First-principles data

DFT-r2SCAN gives GaCu2PdSr in Imm2 an elastic constant (C44) of 20.2 GPa, an elastic constant (C55) of 16.0 GPa and an elastic constant (C66) of 10.3 GPa.

DFT-r2SCAN gives Nb2InS4 in Imm2 an elastic constant (C44) of 16.9 GPa, an elastic constant (C55) of 53.5 GPa and an elastic constant (C66) of 8.1 GPa.

DFT-r2SCAN predicts that Mo2Nb3 in I4/mmm has an elastic constant (C11) of 374 GPa, an elastic constant (C12) of 129 GPa, an elastic constant (C13) of 138 GPa, an elastic constant (C33) of 356 GPa, an elastic constant (C44) of 42.4 GPa and an elastic constant (C66) of 40.7 GPa.

DFT-r2SCAN gives La2C2Se in C2/c an elastic constant (C11) of 120 GPa, an elastic constant (C12) of 59.6 GPa, an elastic constant (C13) of 52.5 GPa, an elastic constant (C22) of 101 GPa, an elastic constant (C23) of 51.6 GPa and an elastic constant (C33) of 119 GPa.

r2SCAN+rVV10 gives C12H13NO4 in P-1 an elastic constant (C45) of -0.7 GPa, an elastic constant (C46) of 3.9 GPa and an elastic constant (C56) of 2.6 GPa.

DFT-r2SCAN gives InCa2N in Cmcm an elastic constant (C11) of 110 GPa, an elastic constant (C12) of 19.1 GPa, an elastic constant (C13) of 22.5 GPa, an elastic constant (C22) of 71.5 GPa, an elastic constant (C23) of 32.5 GPa and an elastic constant (C33) of 110 GPa.

r2SCAN+U predicts that CoAg2SrF8 in P1 has an elastic constant (C24) of -6.8 GPa, an elastic constant (C25) of 10.8 GPa, an elastic constant (C26) of 2.8 GPa, an elastic constant (C34) of 1.7 GPa, an elastic constant (C35) of 4.1 GPa and an elastic constant (C36) of 8.0 GPa.

DFT-r2SCAN predicts that SnGaSr2S5 in Cmc2_1 has an elastic constant (C11) of 81.8 GPa, an elastic constant (C12) of 37.3 GPa, an elastic constant (C13) of 37.7 GPa, an elastic constant (C22) of 59.9 GPa, an elastic constant (C23) of 41.3 GPa and an elastic constant (C33) of 55.8 GPa.